Computed values

The (1-10) facet of mcbirneyite (Cu3V2O8) was studied in r2SCAN+U+rVV10, where its surface energy γ equals 0.77 J m⁻².

SbPO4 (P21/m) was studied in HSE06 hybrid DFT, where its calculated electronic band gap equals 5.46 eV.

Within r2SCAN meta-GGA, La2CuAl7 (P4mm) is found to have a lowest E_f (antisite pair) of -0.17 eV.

La2MgSb4 (P-4m2) was studied in r2SCAN+rVV10, where its mass density equals 6.13 g cm⁻³, its energy above the convex hull of competing phases equals 30 meV atom⁻¹, its atomization energy per atom equals 4.05 eV per atom and its Fermi-level density of states equals 0.22 per eV per atom.

CdI2-type ZrTe2 was studied in r2SCAN+rVV10, where its exfoliation energy excluding the vdW contribution equals 5.5 meV Å⁻².

Within HSE06 with spin-orbit coupling, hexagonal ZnIn2S4 (P-3m1) is found to have a calculated electronic band gap of 1.01 eV. In experiments on ZnIn2S4 (phase not stated), the optical gap is 2.43 eV (powder, direct, hydrothermal microspheres, UV-Vis DRS Tauc plot).

Within the study of adsorption in HSE06 (starting from r2SCAN's structures), the (001) surface of Mg4NiPb (P4/nbm) is found to have a Cl adsorption energy (HSE06) of -1.68 eV, an E_ads of OH (HSE06) of -1.41 eV and a ΔE_ads(Cl) − ΔE_ads(OH) (HSE06) of -0.265 eV.

Zr4AlC3 (P63/mmc) was studied in DFT (PBEsol), where its magnetic moment per atom equals 0.00 μ_B/atom.

Within HSE06 hybrid DFT, zinc-blende BePo is found to have a calculated direct gap Eg^dir of 2.50 eV and a calculated electronic band gap Eg with SOC included of 1.38 eV.

Within r2SCAN meta-GGA, the (131) facet of Sc3SbSe2 (C2/c) is found to have a ΔE_ads of undissociated NH3 at the r²SCAN level of -1.05 eV.

Within r2SCAN meta-GGA, the (310) facet of antiperovskite Mn3InN (Pm-3m) is found to have a vacuum work function of 3.97 eV.

Within r2SCAN meta-GGA, the (210) facet of CoS2 (Pa-3) is found to have a surface energy γ of 0.90 J m⁻².